DFT results

- TlLu$_{7}$Ge$_{4}$O$_{20}$ (Pc, monoclinic), gap: HSE06: the Bethe-Salpeter equation (on r2SCAN's bands, from HSE06's gap) first bright exciton energy (based on the HSE06 gap) 3.41 eV
- Li$_{3}$Cu(SO$_{4}$)$_{2}$·2H$_{2}$O (P1, triclinic), gap: HSE06: the Bethe-Salpeter equation (on r2SCAN's bands, from HSE06's gap) first bright exciton energy (based on the HSE06 gap) 3.77 eV
- Zn$_{7}$Ge(SH)$_{8}$Cl$_{8}$ (P1, triclinic), gap: HSE06: the Bethe-Salpeter equation (on r2SCAN's bands, from HSE06's gap) first bright exciton energy (based on the HSE06 gap) 3.32 eV
- AlIrCl$_{6}$ (C2, monoclinic), gap: HSE06: the Bethe-Salpeter equation (on r2SCAN's bands, from HSE06's gap) first bright exciton energy (based on the HSE06 gap) 3.30 eV
- Mg$_{3}$Zn$_{12}$GeF$_{32}$ (C2, monoclinic), gap: HSE06: the Bethe-Salpeter equation (on r2SCAN's bands, from HSE06's gap) first bright exciton energy (based on the HSE06 gap) 4.10 eV